Computed values

Crystal & Space group & Case & Method & Remark & Highest zone-center phonon [cm-1] \\
\hline
CaCu5As4 & P-3m1, trigonal & - & PET-MAD-S 1.6 (machine-learned potential) & without LO-TO splitting & 218 \\
NbMo11 & Immm, orthorhombic & - & MACE-MPA-0 (machine-learned potential) & without LO-TO splitting & 250 \\
C14H9I & Pnma, orthorhombic & at 1.5 GPa & PET-OMAD-S+D3(BJ) (machine-learned potential) & without LO-TO splitting & 3101 \\
ScGaN2 & P3m1, trigonal & - & GGA-PBEsol & without LO-TO splitting & 617 \\
C2H9N4O4As & Cc, monoclinic & - & SevenNet-0+D3(BJ) (machine-learned potential) & without LO-TO splitting & 3391 \\
Cu2SnSTe2 & P3m1, trigonal & - & GGA-PBEsol & without LO-TO splitting & 197 \\
Pt5S & C2/m & - & GGA-PBEsol & without LO-TO splitting & 419 \\
C12H4F4Cl2O2 & P-1, triclinic & at 2 GPa & r2SCAN+D3(BJ) & without LO-TO splitting & 3229 \\